Simulation summary

Calculations on the tricopper germanide (100) surface [I4/mmm] (11.0 Å film) with PET-MAD-S 1.6 (machine-learned potential) yield a specific surface energy of 1.31 J m-2. Calculations on Au5Ag4Ge [P4/mmm] with PBEsol yield a formation energy of -0.02 eV atom⁻¹. Calculations on a neutral Y vacancy (site 2 of 3) in Y5S6 [C2/m] (33-atom cell) with PBEsol yield a mean density of states in a window of roughly ±0.4 eV centred on EF of 0.288 states/eV per atom. With SevenNet-0 (machine-learned potential), we obtain for RuIr [P-6m2] a formation energy of 0.04 eV atom⁻¹. Calculations on a substitutional Pd impurity at the Co site (Pd_Co) (next to 6 Co, 1 Ga and 6 Ge) in Co4GaGe3 [R3] (1 in 16) with r2SCAN yield a mean density of states in a window of roughly ±0.4 eV centred on EF of 0.412 states/eV per atom, a spin polarization P close to the Fermi level of -19.36 %, a net magnetic moment of the simulation cell (spin only) of 9.133 μB and a largest local magnetic moment (spin contribution) of 0.896 μB. With r2SCAN, we obtain for a substitutional Sn impurity at the Al site (Sn_Al) (site 3 of 3) in Ag4Al3 [I4mm] (1 in 15) a substitution energy E_sub of 0.77 eV. With PBEsol+DMFT, we obtain for a (10-10)-oriented film of IrPt2 (about 12 Å thick ({211} on the underlying cubic axes), with Pd for the outermost Pt) a largest long-lived d-shell local moment in the paramagnetic state of 0.066 μB, a largest unscreened (instantaneous) d-shell local moment of 0.744 μB and a ratio of the quasiparticle effective mass to the band mass of 1.015. Calculations on a substitutional Ag impurity at the Ni site (Ag_Ni) (12-fold site) in Ni5InP [P4/mmm] (1 in 20) with SOGGA yield a mean density of states in a window of roughly ±0.4 eV centred on EF of 0.407 states/eV per atom. With HSE03, we obtain for the Nb2V2C3 (001) surface [C2/m] (5.0 Å film) (remark: doubtful: it includes the strain energy of another functional's geometry) a specific surface energy of 2.43 J m-2. Calculations on a substitutional Al impurity at the In site (Al_In) (site 1 of 2) in InGaAs2 [Pmm2] (1 in 6) with r2SCAN yield an a-axis lattice constant of 4.132 Å, a unit-cell edge length b of 12.47 Å, a lattice constant c of 5.830 Å, an average distance from the dopant site to its 4 nearest neighbors of 2.465 Å and a change in average atomic volume of -1.890 %. Calculations on Mo4Al3SiGe4 [Imm2] with r2SCAN yield a volumetric mass density of 7.331 g/cm3, a nearest-neighbor distance averaged over all atoms of 2.648 Å, an a-axis lattice constant of 4.619 Å, a unit-cell edge length b of 9.238 Å, a lattice constant c of 8.317 Å and an average bond length from Al to its 10 closest atoms of 2.721 Å. With HISS, we obtain for In7GaP6As2 [Pm] a calculated max. energy gap near EF of 1.495 eV and a calculated electronic gap between occupied and empty levels of 1.495 eV. With r2SCAN, we obtain for CdHg4SeS3Te [C222] a volumetric mass density of 7.130 g/cm3, a nearest-neighbor distance averaged over all atoms of 2.604 Å, an a-axis lattice constant of 6.123 Å, a unit-cell edge length b of 30.25 Å, a lattice constant c of 6.124 Å and an average bond length from Se to its 4 closest atoms of 2.663 Å. Calculations on the Ta4Rh5In (110) surface [P4/mmm] (4.1 Å film) with WC yield a mean density of states in a window of roughly ±0.2 eV centred on EF of 0.823 states/eV per atom. With HSE06, we obtain for a neutral native La interstitial (La_i) in La2Pd6Sn [P-3] (27-atom cell, from the pure elements) (remark: doubtful: it includes the strain energy of another functional's geometry) an energy of formation of 2.38 eV. Calculations on Y3PtIn3Sn2 [P-62m] with PBEsol yield a bulk modulus of 74 GPa.